Formula, Symmetry, System, Theory, Remark, Result
monoclinic In6 Se7, "P21/m, No. 11", "(10-1) face, outermost layer Se, subsurface Se and In", r²SCAN+rVV10, -, perpendicular relaxation of the outermost selenium atoms away from the slab's central plane -0.06 Å
orthorhombic Ba1 Na1 O9 P3, "P212121, No. 19", "point defect H_i, in the growth that favours it most", r²SCAN with HSE06 band edges, -, formation energy (E_F = E_g/2) 1.38 eV
cubic Y2O3, Ia-3, N on O's site next to a vacancy of Y, HSE06, -, (0/−3) defect level above the top of the valence band 3.25 eV; (0/−3) defect level below the bottom of the conduction band 2.41 eV
wurtz-stannite AgCd2GaS4, -, point defect V_Ga, HSE06, further charges may be stable, (+3/+1) defect level above the top of the valence band 0.36 eV; (+3/+1) defect level below the bottom of the conduction band 1.86 eV; (+1/−1) defect level above the top of the valence band 1.16 eV; (+1/−1) defect level below the bottom of the conduction band 1.06 eV; (−1/−3) defect level above the top of the valence band 1.98 eV; (−1/−3) defect level below the bottom of the conduction band 0.25 eV
tetragonal Li1 O2 Yb1, "I41/amd, No. 141", "(103) face, outermost layer Li, subsurface O and O", r²SCAN, -, m_loc of the uppermost Yb sites 0.90 Bohr magnetons
Sb(TeO3)Cl, Pnma, -, r²SCAN+rVV10, -, distance to the convex hull 0.0 meV/atom; E_coh 3.79 eV atom⁻¹; crystallographic density D_x 5.08 g cm⁻³; formation energy per atom including spin-orbit coupling -1.246 eV atom⁻¹
rhombohedral Ca1 Se1 Sr1 Te1, "R3m, No. 160", "point defect V_Sr, in the growth that favours it most", r²SCAN+rVV10 with HSE06 band edges, -, formation energy at the VBM for charge state +2 1.69 eV; formation energy at the VBM for charge state -1 2.49 eV; formation energy at the VBM for charge state -2 3.27 eV
monoclinic I1 Se4 Tc3, "P21/c, No. 14", "point defect V_Tc, site 4e at 0.04 0.06 0.66, in the growth that favours it most", r²SCAN+rVV10 with HSE06 band edges, further charges may be stable, formation energy at the VBM for charge state +2 4.14 eV; formation energy at the VBM for charge state +1 3.74 eV; formation energy at the VBM for charge state 0 4.00 eV; formation energy at the VBM for charge state -1 4.80 eV; formation energy at the VBM for charge state -2 6.05 eV; formation energy at the VBM for charge state -3 8.18 eV